- AlAu$_{2}$ (Pnma, orthorhombic), r2SCAN structure, axes b < a < c: HSE06 + Boltzmann transport with a constant mean free path (remark: the same calculation in r2SCAN missed its lab check) Hall carrier density at 295 K from the absolute value of the average Hall coefficient 2.40 ×10²² cm⁻³, Hall mobility at 295 K divided by the mean free path in nm 1.75 cm² V⁻¹ s⁻¹
- hydroxylated (0001) surface of α-quartz SiO$_{2}$ (geminal silanols, 9.7 OH/nm²), ordered monolayer of the aminosilane C14H16F17NSi (O-H* + R-SiMe2(NMe2) → O-SiMe2R* + HNMe2, R = 1H,1H,2H,2H-perfluorodecyl), 1.95 molecules per nm², 2 per cell: BEEF-vdW on rev-vdW-DF2 geometries (remark: not checked against measurements) reaction energy per molecule relative to the uncoated surface and gas-phase molecules (negative = favorable) -1.30 eV
- bare Cu(111), bis(ethylcyclopentadienyl)ruthenium adsorbed on a full inhibitor layer of pyridine (bound by pyridine → C5H4N* + ½ H2; 4.7 per nm²), 1.48 nm² cell: r²SCAN+rVV10 (remark: not checked against measurements) molecular adsorption energy, E(surface + molecule) − E(surface) − E(molecule) -0.63 eV
- gas-phase dissociative ionization e⁻ + ZnMe(NEt2) → Zn(NEt2)⁺ + CH3 + 2 e⁻: PBE0-D3(BJ)//ωB97X-D3(BJ) (remark: not checked against measurements) thermochemical threshold at 0 K 10.14 eV